- ordered Cs0.5K1.5S (P-4m2): DFT (r2SCAN) mean atomic volume 37.0 Å^3/atom
- Al5 Ir1 (Pmmm): DFT (PBEsol) average DOS within approximately ±0.2 eV of the Fermi level 0.364 states/eV per atom
- Be1 Mg1 O2 (Pmc21): PET-OMAD-S (machine-learned potential) mean atomic volume 9.2 Å^3/atom
- IGZO (InGaZnO4) (R3m), -1% biaxial strain in the (0001) plane: DFT (r2SCAN) κl,avg (300 K) 25.52 W/m·K, κL (⊥ c, 300 K) 28.39 W/m·K, κL along the c axis at room temperature 19.79 W/m·K, direction-averaged lattice contribution to the thermal conductivity at room temperature with every element isotopically pure 26.16 W/m·K
- La1 Mg2 Nb1 O6 (I4/m): WC CBM effective mass 0.33 mₑ
- Ag1 Ca1 Si2 Zn1 (I-4m2), +1.5% biaxial strain in the (001) plane: DFT-LDA minimum optical phonon frequency ω_min at the Γ point (imaginary modes negative) 68.11 cm^-1
- Ta4AlW5 (P4/mmm): hybrid DFT (HSE06) (remark: without LO-TO splitting) highest optical phonon frequency at Γ 351 cm^-1
- In1 Nb6 Sn1 (Pm-3), +1% uniaxial strain along [001]: r2SCAN+rVV10 average DOS within approximately ±0.2 eV of the Fermi level 1.396 states/eV per atom, energy difference ΔE with respect to the unstrained lattice 0.302 meV per atom, applied uniaxial stress (σ > 0 for tension) 0.930 GPa
- Hg1 Mg2 Se4 Zn1 (Pmm2): DFT (r2SCAN) (remark: doubtful) harmonic average of the effective mass of holes over crystal directions 0.426 mₑ
- In1 Pt1 Rh1 Ti1 (I-4m2): vdW-DF-cx (remark: doubtful: it includes the strain energy of another functional's geometry) E_f -0.68 eV per atom
- P3 Pb1 Sb1 Sn2 Zn1 (P1), +0.5% biaxial strain in the (100) plane: DFT (PBEsol) theoretical bandgap energy 0.00 eV
- PtZn2 (P-3m1): DFT (PBEsol) mean atomic volume 14.4 Å^3/atom
- Fe2 Mn1 Pt3 (P4/mmm): PET-OMat-S (machine-learned potential) (remark: not the ground state) elastic constant C11 136.3 GPa, elastic constant C12 215.2 GPa, elastic constant C13 114.9 GPa, elastic constant C33 274.0 GPa, elastic constant C44 75.41 GPa
- Cu2GeSTeSe (P21): PET-MAD-S 1.6 (machine-learned potential) Voigt–Reuss–Hill shear modulus 23.94 GPa, Hill Young's modulus EH 63.73 GPa, νH 0.331, longitudinal wave velocity of the polycrystalline aggregate 4.155 km s⁻¹, polycrystalline shear wave velocity 2.088 km s⁻¹, θD from elastic constants 248.4 K
- LiGeP (P3m1): DFT (r2SCAN) mean atomic volume 19.0 Å^3/atom
- Ca2Sb2O7 (C2/m): PET-OMat-S (machine-learned potential) minimum optical phonon frequency ω_min at the Γ point (imaginary modes negative) 78.81 cm^-1